Simulation summary

HSE gives Zr<sub>4</sub>TaC<sub>4</sub>(100) surface in No. 87 (7.3-Å-thick slab) a calculated band-gap energy of 0.00 eV.